Computed values

| compound | symmetry | system | functional | result |
|---|---|---|---|---|
| orthorhombic NbIrS | Pmn2_1 | - | PET-MAD-S 1.6+D3(BJ) (machine-learned potential) | GH 63.59 GPa; VRH Young's modulus 168.1 GPa; Poisson's ratio from the Hill-averaged bulk and shear moduli 0.322; longitudinal acoustic velocity (polycrystalline average) 4.964 km/s; shear sound speed (polycrystalline) 2.545 km/s; θD from elastic constants 324.6 K |
| hexagonal Co6WTa | P-6m2 | spin-polarized, FM | DFT-PBE | ΔEf -0.16 eV per atom |